formula  space group  functional  result
Sc2DyRb3Se6  #12  r2SCAN+rVV10  scandium electric field gradient (V_zz) 0.25 ×10²¹ V/m²; (V_xx − V_yy)/V_zz at the Sc site 0.23; magnitude of the Sc quadrupole coupling constant 1.32 MHz; highest pure quadrupole resonance frequency of scandium 0.280 MHz
V3MgO7  #62  r2SCAN+U  magnesium electric field gradient (V_zz) 1.89 ×10²¹ V/m²; (V_xx − V_yy)/V_zz at the Mg site 0.24; magnitude of the Mg quadrupole coupling constant 9.11 MHz; highest pure quadrupole resonance frequency of magnesium 2.70 MHz
SnCdGeAsP  #1  r2SCAN  cadmium electric field gradient (V_zz) 10.1 ×10²¹ V/m²; (V_xx − V_yy)/V_zz at the Cd site 0.44; tin electric field gradient (V_zz) -15.2 ×10²¹ V/m²; (V_xx − V_yy)/V_zz at the Sn site 0.22; germanium electric field gradient (V_zz) -10.1 ×10²¹ V/m²; (V_xx − V_yy)/V_zz at the Ge site 0.23
MgTmCsS3  #63  r2SCAN+rVV10  cesium electric field gradient (V_zz) 7.55 ×10²¹ V/m²; (V_xx − V_yy)/V_zz at the Cs site 0.09; magnitude of the Cs quadrupole coupling constant 0.626 MHz; highest pure quadrupole resonance frequency of cesium 0.134 MHz; magnesium electric field gradient (V_zz) -1.54 ×10²¹ V/m²; (V_xx − V_yy)/V_zz at the Mg site 0.37
Ni2RhGa3  P4/mmm  r2SCAN  nickel electric field gradient (V_zz) -1.19 ×10²¹ V/m²; (V_xx − V_yy)/V_zz at the Ni site 0.00; magnitude of the Ni quadrupole coupling constant 4.66 MHz; highest pure quadrupole resonance frequency of nickel 2.33 MHz; rhodium electric field gradient (V_zz) 2.69 ×10²¹ V/m²; (V_xx − V_yy)/V_zz at the Rh site 0.00
Sn2UTl3Se6  #12  r2SCAN+rVV10  tin electric field gradient (V_zz) 0.79 ×10²¹ V/m²; (V_xx − V_yy)/V_zz at the Sn site 0.95
CeLiCl5  #15  r2SCAN+rVV10  lithium electric field gradient (V_zz) -0.039 ×10²¹ V/m²; (V_xx − V_yy)/V_zz at the Li site 0.43; magnitude of the Li quadrupole coupling constant 0.037 MHz; highest pure quadrupole resonance frequency of lithium 0.019 MHz; cerium electric field gradient (V_zz) 12.0 ×10²¹ V/m²; (V_xx − V_yy)/V_zz at the Ce site 0.32
YIrIn  P-62m  r2SCAN  yttrium electric field gradient (V_zz) -2.57 ×10²¹ V/m²; (V_xx − V_yy)/V_zz at the Y site 0.33; indium electric field gradient (V_zz) 3.23 ×10²¹ V/m²; (V_xx − V_yy)/V_zz at the In site 0.95; magnitude of the In quadrupole coupling constant 60.3 MHz; highest pure quadrupole resonance frequency of indium 9.27 MHz
In2ScY  #47  r2SCAN  yttrium electric field gradient (V_zz) -2.01 ×10²¹ V/m²; (V_xx − V_yy)/V_zz at the Y site 0.05; scandium electric field gradient (V_zz) -0.88 ×10²¹ V/m²; (V_xx − V_yy)/V_zz at the Sc site 0.77; magnitude of the Sc quadrupole coupling constant 4.66 MHz; highest pure quadrupole resonance frequency of scandium 0.936 MHz
Fe3Co  P21/m  r2SCAN  cobalt electric field gradient (V_zz) -1.73 ×10²¹ V/m²; (V_xx − V_yy)/V_zz at the Co site 0.93; magnitude of the Co quadrupole coupling constant 17.6 MHz; highest pure quadrupole resonance frequency of cobalt 3.42 MHz
FeP3  #204  r2SCAN  iron electric field gradient (V_zz) 7.77 ×10²¹ V/m²; (V_xx − V_yy)/V_zz at the Fe site 0.00; phosphorus electric field gradient (V_zz) -5.78 ×10²¹ V/m²; (V_xx − V_yy)/V_zz at the P site 0.78
Mg5Ag2Ga12  C2/m  r2SCAN  silver electric field gradient (V_zz) -2.07 ×10²¹ V/m²; (V_xx − V_yy)/V_zz at the Ag site 0.05